ordered Mg3Sb1.5As0.5 (space group No. 166), at 3 GPa / DFT (r2SCAN) / unit-cell parameter a 8.874 Å / cell parameter along the c axis 11.38 Å / mass density 3.761 g/cm³ / mean nearest-neighbour (NN) spacing 2.680 Å / distance from arsenic to the closest atom in its first coordination shell 2.637 Å / maximum first-shell bond length around arsenic 2.637 Å
Cd3HgZn2Te6 (space group P3m1) / SCAN / hole effective mass (harmonic mean over directions) 0.135 m_0